DFT results

r²SCAN gives orthorhombic Pt3Si(011) surface (Pt-terminated, with PtSi beneath) a work function of 5.37 eV.
r²SCAN predicts that the (130) facet of orthorhombic MgNb2S4 (magnesium niobium sulfide) (Pnnm, orthorhombic) (S-terminated, with S and 2 Nb beneath) has a work function of 4.58 eV.
r²SCAN predicts that rhombohedral La2Ni7(10-11) surface (La-terminated, with Ni, La and Ni beneath) has a work function of 2.82 eV.
r²SCAN gives the (010) facet of orthorhombic Ti3VC4 (titanium vanadium carbide) (Cmmm, orthorhombic) (TiVC2-terminated, with Ti2C2 beneath) a work function of 4.21 eV.
r²SCAN gives the (001) facet of tetragonal Ti4IrAg intermetallic (P4/mmm, tetragonal) (Ti-terminated, with Ti and Ir beneath) a work function of 3.63 eV.
r²SCAN gives the (10-11) facet of rhombohedral MgHf2Rh4Zn intermetallic (R-3m, rhombohedral) (Mg-terminated, with Rh beneath) a work function of 3.57 eV.
r²SCAN predicts that the (301) surface of CaC2O4 (Pmna) (ending in CaCO2 over CO2) has a work function of 4.18 eV.
r²SCAN gives the (001) facet of orthorhombic Hf2Co3Si4 (hafnium cobalt silicide) (Pbcn, orthorhombic) (Si-terminated, with Co beneath) a work function of 4.91 eV.
r²SCAN predicts that the (111) facet of cubic NpAl2 intermetallic (Fd-3m, cubic) (Np-terminated, with Al beneath) has a work function of 3.07 eV.
r²SCAN predicts that the (110) facet of orthorhombic Ni5Pt3 intermetallic (Cmmm, orthorhombic) (terminated by 2 Ni, with NiPt beneath) has a work function of 4.36 eV.
r²SCAN predicts that the (100) facet of cubic TaRuRhZn intermetallic (F-43m, cubic) (TaZn-terminated, with RuRh beneath) has a work function of 4.20 eV.
r²SCAN gives the (001) facet of monoclinic Sc2WMn3 intermetallic (C2/m, monoclinic) (Mn-terminated, with Sc beneath) a work function of 3.29 eV.
r²SCAN predicts that the (101) facet of tetragonal Cr3Al4 intermetallic (I4/mmm, tetragonal) (terminated by half a plane of Cr, with Al and Cr beneath) has a work function of 4.06 eV.
r²SCAN gives the (100) surface of MgSi23 (Pm-3n) (ending in 2 Si over 4 Si) a work function of 5.00 eV.
r²SCAN predicts that rhombohedral CuGePSe(0001) surface (R3m, rhombohedral) (Cu-terminated, with Se beneath) has a work function of 3.76 eV.
r²SCAN predicts that the (101) facet of orthorhombic SrCd2 intermetallic (Imma, orthorhombic) (terminated by 2 Cd, with Sr beneath) has a work function of 3.88 eV.
r²SCAN predicts that the (0001) surface of Sc8C4N (R-3m) (ending in half a plane of N over 3 Sc) has a work function of 4.04 eV.
r²SCAN gives 211 MAX phase AlCNb2(10-11) surface (terminated by half a plane of C, with Al beneath) a work function of 4.30 eV.
r²SCAN predicts that the (0001) facet of hexagonal Ti6AlSi (titanium aluminum silicide) (P-6m2, hexagonal) (Ti3Al-terminated, with Ti3Si beneath) has a work function of 4.38 eV.
r²SCAN predicts that the (110) facet of tetragonal W2FeB2 (tungsten iron boride) (P4/mbm, tetragonal) (terminated by half a plane of B, with W beneath) has a work function of 4.66 eV.
r²SCAN predicts that the (10-10) facet of trigonal CaIr2P2 (calcium iridium phosphide) (P3221, trigonal) (terminated by half a plane of P, with Ca beneath) has a work function of 3.55 eV.
r²SCAN gives C15 Ir2Tm(311) surface (Tm-terminated, with 3 Ir beneath) a work function of 4.00 eV.
r²SCAN gives the (001) facet of orthorhombic Mg2In3Sn3 intermetallic (Pmmm, orthorhombic) (terminated by 2 Sn, with MgIn beneath) a work function of 4.36 eV.
r²SCAN predicts that the (010) surface of Ba2SrPt (Pnna) (ending in Ba over Pt) has a work function of 2.27 eV.
r²SCAN gives the (111) facet of cubic Sr8Al7 intermetallic (P213, cubic) (terminated by 3 Al, with 3 Al and 3 Sr beneath) a work function of 3.34 eV.
r²SCAN predicts that cubic CSi7(110) surface (P-43m, cubic) (terminated by half a plane of Si, with Si beneath) has a work function of 4.84 eV.
r²SCAN predicts that tetragonal O4RhSb(101) surface (I41md, tetragonal) (Sb-terminated, with O beneath) has a work function of 4.50 eV.
r²SCAN predicts that the (101) facet of tetragonal CaAuGa6 intermetallic (P4/mmm, tetragonal) (Ca-terminated, with Ga beneath) has a work function of 3.12 eV.
r²SCAN gives the (001) surface of MgMnGe (P4/nmm) (ending in Mg over Ge) a work function of 3.46 eV.
r²SCAN predicts that the (101) facet of tetragonal PrIrP (praseodymium iridium phosphide) (I41md, tetragonal) (Pr-terminated, with Ir beneath) has a work function of 2.61 eV.
r²SCAN predicts that the (10-10) surface of GdNiZn (P-62m) (ending in Ni over Gd) has a work function of 3.55 eV.
r²SCAN gives the (013) facet of orthorhombic MnAlGe (manganese aluminum germanide) (Pnma, orthorhombic) (MnAlGe-terminated, with MnAlGe beneath) a work function of 4.32 eV.